an isolated pair of neutral Li and Te atoms, lowest electronic state found, spin-unrestricted by scalar-relativistic r2SCAN -> net number of unpaired spins (0.35 Å apart) 1, net number of unpaired spins (0.4 Å apart) 1, net number of unpaired spins (0.45 Å apart) 1, net number of unpaired spins (0.5 Å apart) 1, net number of unpaired spins (0.6 Å apart) 1, net number of unpaired spins (0.7 Å apart) 1